At the r²SCAN level, Li2PHSe4 in Pmn2_1, no. 31 shows a m_e* of 0.74 m_e.
According to r²SCAN+rVV10, K4Au2SbP in Amm2 has a m_e* of 0.34 m_e.
According to r²SCAN+rVV10, (NO2)TaF6 in Cmmm has a m_e* of 8.50 m_e.
According to r²SCAN, HgPb2BaF8 in Pmmm, no. 47 has a m_e* of 0.92 m_e.
At the r²SCAN+U+rVV10 level, MnSrLiCl6 in C2, no. 5 shows a m_e* of 4.90 m_e.
According to r²SCAN+rVV10, AuRb5Br4 in I4/mmm, no. 139 has a m_e* of 0.53 m_e.
At the r²SCAN level, YAgF4 in I41/amd shows a m_e* of 0.57 m_e.
At the r²SCAN level, NbNpCsO6 in Imma, no. 74 shows a m_e* of 2.20 m_e.